Calculated properties

Calculations on tungsten hemiboride (#140) (-1.5% uniaxial strain along [001]) with MS-PBEl yield a DOS within ~0.2 eV of EF of 0.578 states/eV per atom.
With DFT-LDA, we obtain for CoI3 (#12) (-1.6% uniaxial strain along [010]) a direction-averaged hole mass mh (harmonic mean) of 1.241 mₑ, an energy relative to the unstrained structure of 1.596 meV atom⁻¹ and an axial stress under uniaxial loading (tensile positive) of -1.184 GPa.
Calculations on CeBr3 (P63/m) with MS0 yield a mean atomic volume of 31.2 Å^3/atom.
With GW (G₀W₀@r²SCAN), we obtain for C20H14N4 (#2) a computed minimum direct band gap of 3.998 eV.
With HISS, we obtain for ditantalum silicide (#140) a computed electronic band gap of 0.00 eV. As measured, it has a band gap of 0 eV (metallic, no gap).
Calculations on AlSbSe (#11) with DFT-LDA yield a mean atomic volume of 27.3 Å^3/atom.
Calculations on Zr3AlN (Cmcm) (-1.5% uniaxial strain along [001]) with HSEsol yield a mean atomic volume of 16.9 Å^3/atom.
With rVV10, we obtain for CH3BrClF (#62) a computed minimum direct band gap of 2.263 eV.
With HSEsol, we obtain for Sc2InTe (R-3m) a mean atomic volume of 24.2 Å^3/atom.
With PET-OMat-S (machine-learned potential), we obtain for CaCo2O3 (#65) a mean atomic volume of 12.8 Å^3/atom.
Calculations on CoNi4Ag3 (#99) (+1.5% biaxial strain in the (100) plane) with r2SCAN meta-GGA yield a DOS within ~0.2 eV of EF of 0.802 states/eV per atom, a spin polarization near the Fermi level of -63.05 % and a maximum local spin moment of 2.043 Bohr magnetons.
Calculations on LaRu2Ga (#63) with r2SCAN meta-GGA yield a mean atomic volume of 19.9 Å^3/atom.
Calculations on D019 Ti3In (#194) with LAK yield a ΔEf of -0.13 eV/atom.
With MACE-MPA-0 (machine-learned potential), we obtain for TiVS2 (#162) a ΔEf of -1.14 eV/atom.
With TASK, we obtain for Fe5Si7 (#107) (-3% biaxial strain in the (001) plane, other dimensions held) a DOS within ~0.4 eV of EF of 0.528 states/eV per atom, a spin polarization near the Fermi level of -57.49 % and a maximum local spin moment of 1.302 Bohr magnetons.
Calculations on PbCd3S3Se (#160) with r2SCAN meta-GGA yield a direction-averaged hole mass mh (harmonic mean) of 0.458 mₑ.